Computed values

molybdenum mononitride (Pnma), N-site Pd, rich limits set by the pure elements or spontaneous vacancies, ignoring other compounds by optB86b-vdW on r2SCAN geometries (remark: not checked against measurements; the perfect host can distort, which makes this less sure) => solution energy (Mo-rich, Pd from bulk Pd) 4.66 eV, solution energy (N-rich, Pd from bulk Pd) 5.73 eV